formula	symmetry	system	method	remark	result
Sc2IrAg	Fm-3m	-	HISS	-	density of states within about 0.4 eV of the Fermi level 0.432 states/eV per atom
Sc3Ir2CoSn3	P-62m, No. 189	Nb_Sc center, substitution level 1/9	DFT (PBEsol)	doubtful	density of states within about 0.4 eV of the Fermi level 0.514 states/eV per atom; net spin moment of the cell 0.000 μB; largest spin moment on one atom 0.000 μB
La3Ag3In	P-1, No. 2	-	HSE06 hybrid DFT	-	density of states within about 0.4 eV of the Fermi level 0.844 states/eV per atom
HfTi5In6	Immm, No. 71	neutral V_In center (next to 2 Hf, 4 In and 6 Ti), supercell size: 36 atoms	r2SCAN+SOC	-	density of states within about 0.4 eV of the Fermi level 0.803 states/eV per atom
ZrCuSn	P31m, No. 157	neutral V_Sn center (6-fold site), supercell size: 27 atoms	DFT (PBEsol)	-	density of states within about 0.4 eV of the Fermi level 0.533 states/eV per atom
FeRuCo8Cu6	Fmmm, No. 69	-	DFT (PBEsol)	-	density of states within about 0.4 eV of the Fermi level 1.101 states/eV per atom; spin polarisation near the Fermi level -51.51 %; largest spin moment on one atom 2.702 μB; energy of mixing from RuCo4Cu3 and FeCo4Cu3 in the Pmmm structure -0.348 meV/atom
SrCrNiP2	I-4m2, No. 119	Ti_Cr center, substitution level 1/5	r2SCAN meta-GGA	-	density of states within about 0.4 eV of the Fermi level 0.309 states/eV per atom; spin polarisation near the Fermi level 59.34 %; net spin moment of the cell 8 μB; largest spin moment on one atom 2.379 μB
Ag12CuIn3	P4/mmm, No. 123	-	DFT-LDA	doubtful	density of states within about 0.4 eV of the Fermi level 0.307 states/eV per atom
LaPd	Pnma, No. 62	Zr_La center, dopant: Zr, 25%	HSE06 hybrid DFT	-	density of states within about 0.4 eV of the Fermi level 0.619 states/eV per atom
Nb10Ge7	P-31m, No. 162	-	DFT-LDA	-	density of states within about 0.4 eV of the Fermi level 0.543 states/eV per atom
Mg2TiGa	P4/mmm	Ta substituting for Ti, 1 in 8	HSE12	-	density of states within about 0.4 eV of the Fermi level 0.364 states/eV per atom
Y2RuIr3Si4	C222	Al substituting for Si (site 2 of 3), 1 in 12	r2SCAN meta-GGA	-	density of states within about 0.4 eV of the Fermi level 0.475 states/eV per atom